Calculated properties

bixbyite In2O3 (Ia-3), N on O's site next to Sn on In's site, charge 0, C1 symmetry
functional: HSE06 at r2SCAN's lattice
nitrogen–tin bond distance in the defect center: 2.067 Å